First-principles data

At the MACE-MPA-0 (machine-learned potential) level, Al3CuTi2 (space group P3m1, #156) shows an incompressibility of 94 GPa.

According to rVV10, Mo4ReS8Se2 (space group Cm) has an E_form of -0.8 eV per atom.

According to GGA-PBEsol, Zn3Sr2O5(0 1 0) surface (space group Immm, #71) (8.4 Å film) has an electron affinity χ of 2.9 eV.

At the HSE level, YAgS2 (space group P3m1) shows an atomic volume of 23 Å³/atom.

According to r²SCAN, Al4Mo(1 0 0) surface (space group I4/m, #87) (13.1 Å film) has a surface energy per unit area of 1.9 J m⁻².

At the SevenNet-0 (machine-learned potential) level, Fe substituting for Ir in Mo3Ir (space group Pm-3n) (1 in 8) shows a substitution energy of 1.2 eV.

At the r²SCAN level, D024 Pd3Zr(0001) surface (space group P63/mmc, #194) (6.9 Å film) shows a work function Φ of 4.7 eV.

According to PET-OMAD-S (machine-learned potential), PtZnIn (space group F-43m) has an incompressibility of 102 GPa.

At the HSE12s level, a (110) film of Al5CuRu4 (about 9 Å thick ({310} on the underlying cubic axes)) shows a calculated band gap of 0.0 eV.

According to PET-OMat-S (machine-learned potential), Ag2Pt3(10-11) surface (space group R-3m, #166) (9.6 Å film) has a surface energy per unit area of 1.4 J m⁻².

According to MS-B86bl, Pu(0 1 0) surface (space group Fddd, #70) (9.7 Å film) has a work function Φ of 2.9 eV.

At the HSEsol level, the (010) surface of Ti2Nb2CN3 (space group C2/m) (7.6 Å film) shows an electronic DOS in a window of about ±0.2 eV centered on the Fermi energy of 0.244 states/eV per atom.

According to HLE16, ordered Cs1.5Rb0.5AgP0.5As0.5 (space group Pm, #6) has an average electron effective mass of 0.43 m_e.

According to r²SCAN, a neutral vacancy on the tellurium sublattice (site 4 of 4) in Zn5Mg2Te7 (space group Imm2, #44) (28-atom cell, from the pure elements) has an E_form of 3.5 eV.

According to rVV10, carbon on the phosphorus site in Zr5P2S4 (space group R-3m, #166) (1 in 6) has a substitution energy of 0.9 eV.

According to HSE, LaCaSe2 (space group P4/mmm, #123) has an electronic DOS in a window of about ±0.4 eV centered on the Fermi energy of 0.283 states/eV per atom.

According to HSE12s, Ga2PdMn(1 1 0) surface (space group P4/mmm, #123) (3.9 Å film) has an electronic DOS in a window of about ±0.2 eV centered on the Fermi energy of 0.350 states/eV per atom, a spin polarization around the Fermi energy of -6.96 % and a highest spin moment of any atom of 4.299 μB.

At the MACE-MPA-0 (machine-learned potential) level, RhTa2Zr2 (space group I4/mmm, #139) shows an atomic volume of 19 Å³/atom.

According to HSEsol, Zn4Cu2La (space group I4/mmm, #139) has a calculated band gap of 0.0 eV.

At the r²SCAN level, bismuth on the tin site in SnPt3La (space group P2, #3) (1 in 6) shows an a-axis length of 4.178 angstrom, a lattice constant b of 6.177 angstrom, a c-axis lattice parameter of 4.185 angstrom, a mean distance between the dopant and its 5 nearest neighbours of 2.723 angstrom and a change in average atomic volume of 0.707 %.

At the r²SCAN level, Ga6HgAg3Ba2 (space group P-6m2, #187) shows an atomic volume of 22 Å³/atom.

According to GGA-PBEsol, a neutral Pt vacancy (site 1 of 5) in Pt9NiSi5 (space group I-4m2) (30-atom cell, from the pure elements) has an E_form of 1.6 eV.

According to HLE17, a neutral aluminum antisite on the gallium site (site 5 of 6) in ordered In0.125Ga0.75Al0.125P (space group P1, #1) (32-atom cell) has a calculated largest spacing between adjacent energy levels near the Fermi level of 1.428 eV and a calculated energy gap between occupied and unoccupied states of 1.428 eV.

At the r²SCAN level, V2Hg2O7 (space group C2/m, #12) shows a calculated band gap of 2.0 eV.